r2SCAN run on a-InGaZnO4 (low density, 5.53 g/cc), O atom (bonded to 1 In and 2 Ga; 3.30 Å from the defect) at interstitial H (charge +1; as a hydroxyl; nearest metals Zn at 2.4 Å, Zn at 2.4 Å, Zn at 2.4 Å, Ga at 2.4 Å and In at 2.7 Å) (remark: not checked against measurements; a learned potential made the glass; without the cell's charged background, about 0.2 eV higher per unit of positive charge; with the core hole its sign may differ) finished: ΔE_B(O 1s, initial state) with respect to the pristine-film O average = 0.10 eV, initial-state ΔBE(O 1s) vs. the same atom without the defect = 0.03 eV